Relaxed structures from a DFT study of these cases:
- a Ga vacancy with added H near the interface of amorphous SiO2 on amorphous InGaZnO4 (model 2)
- a Ga vacancy near the interface of amorphous SiO2 on amorphous InGaZnO4 (model 2)

They can include metastable forms and reference structures, such as a clean host or a free molecule. Learned potentials proposed many of the starting structures, and made any amorphous part.

A periodic cell (Ga19In20O150Si35Zn20, charge -2, net moment 1 μB), relaxed in HSE06:
244
Lattice="11 0 0 0 11 0 0 0 26.7144" pbc="T T T"
O 6.945 1.467 0.111
In 8.341 5.757 0.106
O 3.489 9.096 0.075
In 10.969 9.065 0.087
Zn 9.007 1.183 0.211
O 7.202 3.962 0.574
Zn 10.691 3.548 0.669
O 6.68 6.927 0.724
O 6.8 9.5 0.9
Zn 5.884 0.178 0.957
O 9.725 10.581 0.989
Ga 2.522 10.562 1.08
Zn 2.672 7.595 1.223
O 9.733 7.882 1.341
O 9.466 2.412 1.745
O 3.953 6.278 1.713
O 4.217 0.041 1.758
Zn 2.324 2.596 1.784
O 1.454 9.2 1.787
O 1.617 0.878 2.136
O 0.959 4.069 2.088
O 9.043 5.354 2.086
In 8.476 9.286 2.294
Zn 10.68 6.585 2.373
Zn 10.525 0.779 2.459
In 7.896 3.441 2.638
In 5.72 6.66 2.597
O 3.566 3.399 2.93
O 1.486 6.855 2.911
In 2.842 5.287 3.241
O 6.588 2.04 3.402
O 7.456 7.655 3.424
Ga 4.561 10.285 3.437
Ga 1.645 8.602 3.628
O 8.921 10.868 3.562
O 6.744 5.083 3.652
O 3.542 8.779 3.685
O 6.359 10.234 3.725
Ga 8.468 5.988 3.848
In 0.089 3.649 3.932
Zn 4.785 2.442 4.059
O 0.153 1.656 4.217
Zn 1.899 0.83 4.265
O 9.134 4.066 4.411
O 4.448 6.29 4.412
O 10.054 6.73 4.402
O 3.847 0.641 4.454
Ga 7.326 0.713 4.499
O 0.914 10.02 4.588
O 1.568 4.669 5.106
Zn 6.869 8.708 5.067
Zn 10.081 0.158 5.194
Ga 5.721 5.158 5.353
Ga 3.716 7.738 5.46
O 1.799 7.782 5.499
O 4.521 3.712 5.607
O 8.628 1.373 5.716
O 5.046 9.013 5.939
O 8.28 9.584 6.049
In 0.181 6.38 6.122
O 6.692 6.728 6.073
O 6.154 1.014 6.182
O 2.426 1.846 6.249
Ga 2.787 3.677 6.279
O 6.984 4.208 6.444
Ga 1.105 9.49 6.437
In 4.277 0.094 6.473
In 9.013 3.26 6.508
O 0.085 0.015 6.914
O 4.021 6.661 7.008
O 9.477 5.302 7.058
O 2.715 9.84 7.215
O 10.966 2.991 7.312
Ga 7.698 5.786 7.332
O 10.819 8.358 7.345
Zn 7.774 0.433 7.351
Ga 1.033 1.484 7.433
Zn 6.078 2.706 7.391
Zn 5.627 7.736 7.431
Ga 9.013 8.836 7.511
O 2.66 4.287 7.99
O 1.017 6.201 8.056
O 7.944 2.31 8.2
Ga 2.957 6.143 8.382
O 8.217 7.403 8.363
O 4.652 0.303 8.478
Zn 0.645 4.33 8.513
O 8.372 10.11 8.723
O 1.876 1.524 9.1
O 5.204 3.092 9.061
O 7.031 5.341 9.052
O 5.434 8.416 9.132
In 3.668 9.533 9.123
Ga 0.61 7.816 9.157
O 2.506 7.749 9.409
O 10.044 1.462 9.796
Ga 8.713 6.046 9.824
In 3.935 1.623 9.896
Ga 8.575 2.575 9.897
Ga 5.582 4.623 9.958
O 3.977 5.697 10.03
O 0.51 9.534 9.973
Zn 9.862 10.544 9.97
O 10.34 6.973 10.179
In 7.183 8.789 10.166
Ga 0.671 2.017 10.381
O 9.126 4.294 10.418
O 0.809 3.873 10.485
Zn 2.602 4.393 10.901
O 3.436 10.734 10.879
O 7.954 7.036 11.187
O 6.184 10.268 11.206
O 7.694 1.947 11.382
O 8.883 9.608 11.438
O 3.621 2.901 11.486
Ga 3.762 6.981 11.545
In 1.584 10.079 11.675
O 5.974 4.621 11.789
O 0.782 1.073 11.906
Zn 10.412 4.517 11.894
O 5.393 7.665 12.081
In 9.849 7.816 12.187
O 2.926 8.493 12.191
In 7.626 0.094 12.347
O 2.959 5.57 12.506
In 4.636 9.703 12.472
Zn 7.218 3.25 12.656
O 10.907 6.113 12.765
In 6.87 6.307 12.814
In 4.324 4.04 13.224
O 0.295 9.066 13.177
O 8.286 4.608 13.556
O 10.509 3.32 13.66
In 1.056 1.79 13.786
O 5.758 2.615 13.831
Zn 1.447 6.011 13.791
O 8.396 7.429 13.8
O 2.128 10.797 13.758
O 5.692 10.964 13.784
O 8.672 0.539 13.98
O 2.662 3.16 14.215
O 5.422 5.814 14.278
Si 1.014 9.831 14.42
Si 9.356 3.982 14.626
Si 5.485 1.272 14.734
O 10.956 10.925 15.037
O 3.948 7.914 15.242
Si 9.336 10.823 15.228
Si 8.107 7.927 15.302
O 4.009 1.352 15.358
Si 5.24 6.954 15.422
O 6.489 7.993 15.407
O 8.506 2.944 15.534
O 8.878 9.312 15.473
O 1.909 6.295 15.552
O 1.526 8.911 15.614
O 1.372 2.454 15.773
O 9.977 4.989 15.767
Si 3.068 2.607 15.858
O 6.53 1.271 15.982
Si 2.511 7.684 16.004
O 4.016 3.948 16.123
Si 7.947 1.806 16.525
O 8.589 7.005 16.524
O 9.013 0.605 16.596
O 5.154 6.204 16.85
Si 9.429 5.761 17.089
Si 4.689 4.741 17.345
O 2.942 2.148 17.461
O 2.79 7.83 17.589
O 5.98 3.995 17.927
O 8.463 4.866 18.015
O 7.875 2.317 18.057
O 10.557 6.315 18.116
O 0.682 0.899 18.357
Si 7.429 3.771 18.569
O 3.676 4.906 18.589
Si 1.961 1.906 18.664
Si 2.69 8.044 19.163
O 1.322 3.272 19.254
O 9.891 9.878 19.254
Si 10.861 0.167 19.541
O 3.101 9.552 19.559
Si 10.923 6.674 19.653
O 1.204 7.647 19.651
O 2.907 1.209 19.793
O 3.692 7.101 19.997
Si 3.838 5.505 20.077
O 7.382 3.822 20.185
O 9.923 1.228 20.349
O 9.782 7.543 20.433
O 0.188 5.293 20.477
Si 2.607 10.783 20.474
Si 1.275 4.095 20.634
Si 9.341 9.086 20.593
O 1.008 10.66 20.585
O 5.28 5.266 20.705
O 2.698 4.793 20.973
O 7.748 9.124 20.955
Si 6.481 4.451 21.37
Si 9.414 0.675 21.786
O 0.99 3.002 21.801
O 9.865 10.074 21.827
O 7.796 0.604 21.905
O 3.25 10.798 21.933
Si 7.268 10.076 22.207
O 5.829 3.265 22.257
O 7.322 5.469 22.273
O 5.672 9.961 22.268
O 10.05 1.611 22.929
Si 4.434 10.693 22.996
Si 0.471 2.358 23.176
O 9.598 5.022 23.433
O 8.777 7.428 23.365
O 4.968 1.119 23.521
Si 8.234 5.902 23.53
Si 5.317 2.681 23.648
O 7.858 9.769 23.692
O 1.374 1.293 24.019
O 3.94 3.388 24.185
O 0.465 3.542 24.255
O 0.912 6.053 24.292
O 3.865 9.882 24.257
Si 8.857 8.685 24.383
Si 10.754 4.944 24.532
O 6.468 2.936 24.767
O 3.221 7.358 24.773
O 7.532 5.675 24.934
O 10.296 9.166 24.853
Si 3.988 8.685 25.324
Si 2.05 6.414 25.383
O 5.574 8.377 25.445
Si 1.188 1.331 25.648
Si 3.444 3.558 25.713
O 8.14 8.216 25.783
O 2.751 5.001 25.897
O 10.205 4.95 26.074
O 10.77 1.885 26.186
O 2.358 2.417 26.246
O 1.519 10.87 26.239
Si 6.345 2.942 26.387
Si 6.726 8.276 26.545
O 1.31 7.194 26.579
O 4.739 3.206 26.659

A periodic cell (Ga19In20O150Si35Zn20, charge +1, net moment 2 μB), relaxed in r2SCAN:
244
Lattice="11 0 0 0 11 0 0 0 26.7144" pbc="T T T"
O 3.428 9.201 0.032
In 8.336 5.901 0.052
In 10.934 9.141 0.051
Zn 8.993 1.277 0.244
O 6.952 1.567 0.209
Zn 10.72 3.627 0.554
O 7.177 4.069 0.551
O 6.59 6.999 0.694
Zn 5.832 0.249 0.92
O 6.742 9.576 0.88
O 9.687 10.663 1.026
Ga 2.484 10.611 1.091
Zn 2.633 7.678 1.179
O 9.665 7.944 1.272
O 3.895 6.346 1.65
Zn 2.396 2.587 1.715
O 4.175 0.145 1.762
O 9.56 2.535 1.81
O 1.423 9.244 1.805
O 1.06 4.137 1.928
O 9.033 5.453 2.035
O 1.582 0.929 2.188
Zn 10.664 6.699 2.299
In 8.418 9.351 2.262
Zn 10.526 0.793 2.472
In 7.853 3.531 2.546
In 5.658 6.734 2.568
O 3.554 3.403 2.95
O 1.431 6.904 2.954
In 2.792 5.307 3.118
O 6.602 2.127 3.439
O 7.394 7.744 3.422
Ga 4.519 10.361 3.426
In 0.035 3.632 3.635
O 6.731 5.15 3.637
Ga 1.63 8.677 3.629
O 8.882 10.897 3.612
O 3.54 8.826 3.679
Ga 8.439 6.103 3.77
O 6.316 10.295 3.755
Zn 4.786 2.468 4.05
Zn 1.852 0.911 4.319
O 0.085 1.715 4.288
O 9.154 4.166 4.29
O 9.991 6.907 4.33
O 4.412 6.288 4.385
O 3.798 0.699 4.496
Ga 7.31 0.76 4.482
O 0.873 10.083 4.628
O 1.516 4.659 4.994
Zn 6.857 8.764 5.078
Zn 10.061 0.151 5.193
Ga 5.718 5.188 5.33
Ga 3.717 7.737 5.438
O 1.807 7.878 5.497
O 4.559 3.695 5.659
O 8.591 1.383 5.782
In 0.273 6.388 5.863
O 5.034 9.02 5.96
O 6.687 6.707 6.103
O 6.126 1.008 6.207
In 9.037 3.334 6.223
Ga 2.728 3.733 6.164
O 8.21 9.589 6.208
O 2.255 1.929 6.323
O 7.053 4.177 6.446
In 4.295 0.04 6.463
Ga 1.047 9.518 6.478
O 9.534 5.342 6.901
O 10.973 0.022 6.964
O 4.04 6.672 6.994
O 2.664 9.935 7.243
Zn 7.809 0.304 7.319
Zn 6.048 2.735 7.266
Ga 7.761 5.801 7.339
O 10.789 8.366 7.446
Ga 0.806 1.563 7.473
Zn 5.633 7.733 7.457
O 10.632 2.988 7.58
O 1.168 6.1 7.731
Ga 8.957 8.783 7.663
O 2.85 4.161 7.952
Zn 10.931 4.705 8.365
Ga 2.985 6.054 8.357
O 8.181 7.312 8.447
O 4.429 0.573 8.533
O 7.54 1.874 8.553
Zn 3.358 2.432 8.769
O 8.268 10.005 8.918
O 7.193 5.093 9.041
O 5.452 8.69 9.032
O 1.695 1.544 9.117
Ga 0.516 7.546 9.072
In 3.555 9.546 9.1
O 5.182 3.057 9.178
O 2.366 7.715 9.344
O 10.505 6.101 9.687
O 4.233 5.875 9.841
In 5.941 1.123 9.865
O 10.002 1.271 9.955
Ga 8.628 2.47 9.969
Ga 5.638 4.671 9.978
Ga 8.687 5.836 9.955
Zn 9.664 10.407 10.246
In 6.993 8.748 10.401
O 10.939 8.864 10.433
Ga 0.658 1.764 10.595
O 9.173 4.091 10.614
O 3.276 10.373 10.939
O 8.09 7.003 11.247
O 5.979 10.54 11.249
O 7.402 1.926 11.298
Ga 3.907 6.76 11.453
O 4.007 2.396 11.565
In 1.492 9.653 11.645
O 0.942 3.195 11.672
O 8.54 9.646 11.727
O 6.016 4.738 11.777
O 0.696 0.56 12.004
Zn 10.593 4.53 11.978
O 5.474 7.782 11.954
O 2.817 8.049 12.263
O 3.597 1.658 12.426
In 9.723 7.991 12.372
O 3.029 5.46 12.462
O 10.84 6.284 12.623
In 4.385 9.646 12.641
In 7.412 0.218 12.675
Zn 7.005 3.322 12.687
In 6.875 6.336 12.907
Zn 1.552 6.789 13.19
O 0.421 8.916 13.421
In 0.82 2.037 13.49
O 6.184 1.948 13.741
O 8.085 4.671 13.674
O 2.599 10.364 13.751
O 9.006 0.65 13.856
O 10.329 3.397 13.89
O 8.327 7.515 13.971
O 5.745 10.494 14.079
In 3.571 5.013 14.316
O 2.462 3.023 14.511
O 5.388 6.216 14.471
Si 1.286 9.825 14.488
Si 9.144 4.057 14.766
O 0.311 0.107 14.915
Si 5.716 0.927 14.895
Si 9.65 10.979 15.142
O 2.241 6.454 15.153
O 9.136 9.473 15.419
O 4.255 1.292 15.52
Si 8.268 8.115 15.476
O 8.23 3.036 15.631
O 4.109 8.183 15.732
Si 3.266 2.503 15.824
Si 5.411 7.228 15.768
O 6.675 8.21 15.813
O 1.564 8.951 15.814
O 9.832 5.043 15.876
O 4.154 3.924 16.125
Si 2.582 7.735 16.112
O 6.737 0.946 16.166
O 9.352 0.812 16.486
Si 8.066 1.772 16.61
O 8.838 7.241 16.695
O 2.28 2.194 17.023
O 5.305 6.179 17.014
Si 9.41 5.836 17.227
Si 4.829 4.705 17.453
O 2.545 7.466 17.691
O 6.018 3.792 17.97
O 8.055 2.297 18.139
O 8.319 4.986 18.065
O 0.438 0.833 18.283
O 10.596 6.187 18.266
Si 1.706 1.837 18.484
Si 7.499 3.725 18.641
O 3.682 4.778 18.563
O 1.238 3.204 19.2
Si 2.592 7.9 19.249
O 2.858 1.074 19.342
O 9.811 9.768 19.302
Si 10.745 0.088 19.546
O 3.051 9.428 19.486
Si 10.882 6.579 19.82
O 1.143 7.583 19.87
O 3.646 6.967 20.024
Si 3.819 5.373 20.082
O 7.444 3.764 20.249
Si 2.591 10.765 20.283
O 9.848 1.164 20.372
O 9.7 7.442 20.534
O 0.999 10.663 20.497
Si 1.241 3.961 20.635
O 0.165 5.178 20.606
O 5.295 5.152 20.619
Si 9.274 9.001 20.671
O 2.695 4.612 20.943
O 7.681 9.063 21.011
Si 6.491 4.416 21.39
O 0.988 2.816 21.748
O 3.282 10.97 21.715
Si 9.35 0.624 21.822
O 7.729 0.568 21.905
O 9.832 10.024 21.864
O 5.576 9.944 22.244
Si 7.171 10.053 22.219
O 5.82 3.248 22.279
O 7.268 5.512 22.255
Si 4.335 10.729 22.908
O 9.992 1.571 22.957
Si 0.428 2.304 23.166
O 9.562 5.045 23.37
O 8.76 7.459 23.366
O 4.896 1.113 23.527
Si 8.201 5.932 23.504
Si 5.276 2.67 23.662
O 7.75 9.776 23.715
O 1.339 1.269 24.037
O 3.678 9.883 24.117
O 3.907 3.405 24.192
O 0.449 3.56 24.169
O 0.887 6.088 24.26
Si 8.795 8.724 24.378
Si 10.73 4.965 24.456
O 6.428 2.917 24.787
O 3.188 7.378 24.809
O 10.22 9.259 24.842
O 7.491 5.689 24.906
Si 3.906 8.766 25.265
Si 1.996 6.439 25.386
O 5.511 8.53 25.397
Si 1.138 1.348 25.653
Si 3.404 3.587 25.716
O 8.078 8.227 25.779
O 2.672 5.011 25.908
O 10.175 4.992 26.004
O 10.72 1.941 26.165
O 2.335 2.411 26.256
O 1.417 10.892 26.288
Si 6.315 3.012 26.4
Si 6.644 8.353 26.513
O 1.244 7.231 26.583
O 4.701 3.258 26.684
